First-principles data

Sm3(BO3)S3 (space group P-1) by r2SCAN meta-GGA → bulk modulus 99 GPa
Na2SbO(OH)5 (space group P-1) by r2SCAN meta-GGA → energy of formation -1.41 eV/atom
C13H9BrOS (space group P2_1) by r2SCAN meta-GGA → r2SCAN gap without the coupling 2.29 eV
MgZnSe2 (space group Pmn21) by r2SCAN with spin–orbit coupling → r2SCAN gap with the coupling 2.43 eV
Sc4CSb2 (space group I4/mmm) by r2SCAN meta-GGA → elastic constant (C11) 175 GPa, elastic constant (C12) 24.5 GPa, elastic constant (C13) 44.2 GPa, elastic constant (C33) 176 GPa, elastic constant (C44) 29.4 GPa, elastic constant (C66) 58.0 GPa
Ba6Tc2ON6 (space group R-3) by r2SCAN meta-GGA → energy of formation -1.09 eV/atom
Mg5Ni6Ge (space group Immm) by r2SCAN meta-GGA → states at the Fermi level 0.59 per eV per atom
tantalum vanadium oxide Ta2VO6 (space group P4_2/mnm) by r2SCAN+U → elastic constant (C11) 269 GPa, elastic constant (C12) 188 GPa, elastic constant (C13) 141 GPa, elastic constant (C33) 387 GPa, elastic constant (C44) 82.0 GPa, elastic constant (C66) 216 GPa
Y3IrPdAgIn3 (space group P-6) by r2SCAN meta-GGA → volume 22.1 Å³/atom
strontium palladium zirconium sulfide SrPdZrS3 (space group P2_1/m) by r2SCAN meta-GGA → interband ε2 (0.5 eV) 8.8, interband ε2 (0.75 eV) 2.0, interband ε2 (1 eV) 2.8, interband ε2 (1.25 eV) 2.0, interband ε2 (1.5 eV) 1.7, interband ε2 (2 eV) 2.8
alpha-In(IO3)3 by r2SCAN meta-GGA → hole mass (in the ab plane) 29 m_e, hole mass (along c) 6.0 m_e
Mg-Mn-Cu compound Mg14MnCu (space group P-6m2) by r2SCAN meta-GGA → nearest neighbours (Mg–Cu) 3.00 Å, nearest neighbours (Mg–Mg) 3.01 Å, nearest neighbours (Mg–Mn) 3.07 Å
TlGdP4O12 (space group C2/c) by r2SCAN meta-GGA → mean Bader charge (Tl) 0.87 e, mean Bader charge (Gd) 2.37 e, mean Bader charge (P) 3.88 e, mean Bader charge (O) -1.56 e
indium fluoride InF3 (space group Cmcm) by r2SCAN meta-GGA → nearest neighbours (In–F) 2.07 Å
AlAsS4 (space group P-42c) by r2SCAN+rVV10 → distance to the next valence band 0.44 eV
potassium ruthenium bromide KRuBr6 (space group F-43m) by r2SCAN+rVV10 → net moment 0.00 μB/atom